- amorphous Zr53Al36Ta11 oxide: r2SCAN+rVV10 (remark: a learned potential made the glass; this method failed its lab check; its conductivities tend to be low) Allen-Feldman thermal conductivity (100 K) 0.449 W/(m K), Allen-Feldman thermal conductivity (150 K) 0.654 W/(m K), Allen-Feldman thermal conductivity (200 K) 0.807 W/(m K), Allen-Feldman thermal conductivity (250 K) 0.919 W/(m K), Allen-Feldman thermal conductivity (400 K) 1.10 W/(m K), Allen-Feldman thermal conductivity (500 K) 1.16 W/(m K)
- glassy Fe0.75Zr0.05B0.2: r2SCAN (remark: a learned potential made the glass; this method failed its lab check) vibrational thermal conductivity at 300 K 0.86 W/(m K)
- Ti0.53Ta0.47O2.23 glass: r2SCAN with HSE06's shift (remark: a learned potential made the glass) computed Tauc gap 4.262 eV, refractive index at 633 nm 2.234
- Sb0.32S0.68 glass: r2SCAN+rVV10 (remark: a learned potential made the glass) static dielectric constant 23.3
- amorphous Al57Hf43 oxynitride with 5% N: r2SCAN+rVV10 (remark: a learned potential made the glass) density 6.46 g/cm³
- amorphous Ge35Sb14Se51: r2SCAN+rVV10 (remark: a learned potential made the glass; this method failed its lab check; its conductivities tend to be low) Allen-Feldman thermal conductivity (600 K) 0.177 W/(m K)
- amorphous SrTiO3, Ba on Sr's site: HSE06 (remark: this method failed its lab check; a learned potential made the glass) standard deviation over sites of the transition level above valence band (+1/0) 0.24 eV
- In0.14Te0.86 glass: r2SCAN+rVV10 (remark: a learned potential made the glass) harmonic heat capacity (100 K) 0.169 J/(g K), harmonic heat capacity (150 K) 0.184 J/(g K), harmonic heat capacity (200 K) 0.190 J/(g K), harmonic heat capacity (250 K) 0.193 J/(g K), harmonic heat capacity (300 K) 0.194 J/(g K), harmonic heat capacity (400 K) 0.196 J/(g K)
- amorphous B68N32 at 3.021 g/cm³: r2SCAN+rVV10 (remark: a learned potential made the glass; this method failed its lab check; its conductivities tend to be low) Allen-Feldman thermal conductivity (100 K) 0.489 W/(m K), Allen-Feldman thermal conductivity (150 K) 0.957 W/(m K), Allen-Feldman thermal conductivity (200 K) 1.43 W/(m K), Allen-Feldman thermal conductivity (250 K) 1.84 W/(m K), Allen-Feldman thermal conductivity (400 K) 2.68 W/(m K), Allen-Feldman thermal conductivity (500 K) 3.00 W/(m K)
- aluminum silicon oxynitride glass (Si/(Al+Si) = 0.5, N/(N+O) = 0.1): r2SCAN+rVV10 (remark: a learned potential made the glass) Cahill-Pohl minimum thermal conductivity at 300 K 1.3 W/(m K), Cahill-Pohl minimum thermal conductivity at high temperature 1.6 W/(m K), longitudinal speed of sound 7.24 km/s, transverse speed of sound 4.14 km/s
- Ta0.51Nb0.49O2.5 glass: r2SCAN with HSE06's shift (remark: a learned potential made the glass) computed Tauc gap 4.303 eV, refractive index at 633 nm 2.141
- O-La glass (40 at.% La, balance O), C at an interstitial site (C_i): HSE06 (remark: this method missed its lab check; a learned potential made the glass) standard deviation over sites of the vertical level above valence band (charge +3 to +4) 0.21 eV, standard deviation over sites of the vertical level above valence band (charge +1 to +2) 0.14 eV, standard deviation over sites of the vertical level above valence band (charge +1 to 0) 0.07 eV, standard deviation over sites of the vertical level above valence band (charge 0 to +1) 0.78 eV, standard deviation over sites of the vertical level above valence band (charge 0 to -1) 0.19 eV, standard deviation over sites of the vertical level above valence band (charge -1 to 0) 0.19 eV